Calculated properties

AlC₂KN₄ [I4̄2d, tetragonal], window: 500 650 | r2SCAN | frequency of the most intense Raman mode in the 500–650 cm⁻¹ range 561 cm-1 | differential Raman cross-section per unit volume of the most intense peak between 500 and 650 cm⁻¹ 2.5 10⁻⁹ per cm and steradian | total Raman dS/dΩ (non-LO modes, 500–650 cm⁻¹) 4.5 10⁻⁹ per cm and steradian | integrated intensity of the strongest Raman peak between 500 and 650 cm⁻¹ relative to the whole spectrum 1 % | maximum phonon frequency ω_max at the Gamma point (no NAC) 2161 cm-1